First-principles data

| compound | space group | case | method | result |
|---|---|---|---|---|
| ordered In$_{0.4}$Ga$_{0.6}$As$_{0.8}$Sb$_{0.2}$ | I-4m2, No. 119 | +1% uniaxial strain along [100] | r2SCAN | volume per atom 26.3 A^3/atom |
| ordered Zn$_{0.875}$Hg$_{0.125}$Se$_{0.875}$Te$_{0.125}$ | P3m1, No. 156 | - | HSE06 | heat of formation -0.74 eV per atom |
| WPtGe | Pnma, No. 62 | on the lattice of TiPtGe | HSE06 | theoretical electronic band gap 0.00 eV |
| W2Ni2AgAu | Imma | - | r2SCAN | density 15.01 g/cm³; mean NN distance 2.623 angstrom; a-axis length 3.838 angstrom; b-axis lattice constant 3.848 angstrom; c-axis length 23.66 angstrom; mean bond length between the Ni site and its 12 nearest neighbours 2.676 angstrom |
| Co3AlCu2 | Amm2 | - | MACE-MPA-0 (machine-learned potential) | wavenumber of the lowest-lying optical phonon at the Brillouin zone centre (negative if imaginary) 129.0 1/cm |
| Cr$_{2}$Ga$_{2}$S$_{5}$ | P6$_{3}$/mmc, No. 194 | - | PBEsol+DMFT | max. long-lived d moment (PM state) 3.887 Bohr magnetons; largest instantaneous d-electron local moment 4.025 Bohr magnetons |
| Ti$_{4}$FeAl$_{5}$ | P4/mmm, No. 123 | - | WC | reflectivity R(λ = 589 nm) 50.95 %; real part of the complex refractive index at 589 nm 3.209; absorption index k at 589 nm 2.908; real part of the complex refractive index at 193 nm 1.730; absorption index k at 193 nm 2.619 |
| C$_{6}$H$_{4}$INO$_{2}$ | P-1, No. 2 | at 1.5 GPa | M08-HX | theoretical smallest valence-to-conduction band gap at the same k-point 5.939 eV |
| Rh4Sb4SeS3 | R3 | +3% biaxial strain in the (0001) plane | SCAN+rVV10 | reciprocal of the direction-averaged inverse hole effective mass 0.380 m_0 |
| Fe$_{3}$Ir$_{5}$ | P2/m, No. 10 | - | MACE-MPA-0 (machine-learned potential) | volume per atom 13.7 A^3/atom |
| Mg$_{4}$AuCu$_{2}$Al | C2/m, No. 12 | - | PBEsol | Debye temperature from elastic constants 271.5 K |
| C$_{6}$H$_{5}$BrN$_{2}$ | P-1, No. 2 | - | MGGAC | theoretical electronic band gap 2.50 eV |
| Ba$_{2}$Sc$_{2}$O$_{5}$ | Pbam, No. 55 | at 2 GPa | RS-DDH | theoretical smallest valence-to-conduction band gap at the same k-point 4.904 eV; median photon energy of the optical transitions 10.49 eV |
| TaRuCoAl9 | R3 | - | PBEsol+DMFT | max. long-lived d moment (PM state) 0.783 Bohr magnetons; largest instantaneous d-electron local moment 1.491 Bohr magnetons; quasiparticle mass enhancement factor m*/m$_{b}$ 1.819 |
| Cu$_{5}$Al$_{6}$ | Immm, No. 71 | - | HSE06 | volume per atom 13.9 A^3/atom |
| ordered MgS$_{0.125}$Se$_{0.875}$ | P3m1, No. 156 | -4.5% biaxial strain in the (0001) plane, other dimensions held | HSE06 | theoretical smallest valence-to-conduction band gap at the same k-point 3.964 eV; reciprocal of the direction-averaged inverse hole effective mass 0.732 m_0; strain energy per atom 42.70 meV/atom; avg. in-plane stress (+ = tension) -6.370 GPa |
| Ti$_{2}$Ta$_{2}$Nb$_{2}$C$_{3}$ | C2/m, No. 12 | -0.75% uniaxial strain along [100] | r2SCAN | a-axis length 10.85 angstrom; b-axis lattice constant 3.135 angstrom; c-axis length 7.538 angstrom; density 9.165 g/cm³; mean NN distance 2.144 angstrom; shortest C–neighbor distance in the first coordination shell 2.133 angstrom |
| β-TeO$_{2}$ | - | at 8 GPa | HSE06+D3 | distance from tellurium to the furthest atom in its first coordination sphere 2.111 angstrom; ΔV/V$_{0}$ -15.43 % |
| Pt$_{5}$Ag$_{3}$ | Amm2, No. 38 | - | PBEsol | density of states within about 0.2 eV of the Fermi energy 0.797 states/eV per atom |
| TiSiO$_{4}$ | Pmmm, No. 47 | - | MACE-MPA-0+D3(BJ) (machine-learned potential) | volume per atom 9.2 A^3/atom |
| C11b Cr$_{2}$Al | I4/mmm, No. 139 | +2% uniaxial strain along [100], other dimensions held | HSE06 | theoretical electronic band gap 0.00 eV |
| HfTiPtS$_{6}$ | Cm, No. 8 | on the lattice of HfZrPtS6 | rVV10 | theoretical electronic band gap 0.62 eV |
| Eu$_{3}$SnZnTe$_{5}$ | R3m, No. 160 | at 0.5 GPa | PBEsol | volume per atom 30.1 A^3/atom |
| W$_{2}$ReSSe$_{5}$ | Cm, No. 8 | -3% biaxial strain in the (001) plane | LDA | density of states within about 0.2 eV of the Fermi energy 0.323 states/eV per atom |